Formula & Space group & System & Functional & Remark & Result \\
\hline
hexagonal ordered Ta0.75Nb0.25Zn3 & P-6m2 & - & HSE06 & - & mean atomic volume 16.0 Å³ per atom \\
Cd3HgSe4 & Pmc21 & - & PBEsol & - & mean atomic volume 28.3 Å³ per atom \\
tetragonal LaCu2Zn4 & I4/mmm & (101) surface, 4.0 Å film & r2SCAN & - & average nearest-neighbor distance 2.581 Å; film thickness (nucleus to nucleus) 2.775 Å; closest atom–atom distance 2.488 Å \\
Mo20B11C & C222 & - & r2SCAN+D3(BJ)-ATM & - & N(E) within ~0.4 eV of EF 0.505 states/eV per atom \\
triclinic Co7Al11Ge & P1 & close pair & LDA & doubtful: it includes the strain energy of another functional's geometry & pair interaction energy (negative = attractive) 0.378 eV \\
ScZr2ZnN & P4/mmm & neutral Zr vacancy, 30-atom cell, from the pure elements & SevenNet-0 (machine-learned potential) & - & formation energy E_f 1.38 eV \\
hexagonal RbMo3Se3 & P63/m & (0001) surface, 11.2 Å film & r2SCAN & - & average nearest-neighbor distance 2.714 Å; film thickness (nucleus to nucleus) 9.088 Å; closest atom–atom distance 2.461 Å \\
orthorhombic CaRuGa2 & Pnma & (100) surface, 11.0 Å film & r2SCAN & - & average nearest-neighbor distance 2.592 Å; film thickness (nucleus to nucleus) 9.446 Å; closest atom–atom distance 2.440 Å \\
monoclinic SnGeO3 & P21/c & - & HSE06 & doubtful: it includes the strain energy of another functional's geometry & ΔEf -1.48 eV per atom \\
tetragonal ordered In0.8Ga0.2As & I-4m2 & (100) surface, 4.2 Å film & PBEsol & - & ionization energy 5.08 eV \\
tetragonal HfMoO4 & I41/amd & (110) surface, 5.3 Å film & PBEsol & - & electron affinity χ 3.25 eV \\
orthorhombic La2Rh4GaSn3 & C222 & - & BEEF-vdW & - & N(E) within ~0.4 eV of EF 0.733 states/eV per atom \\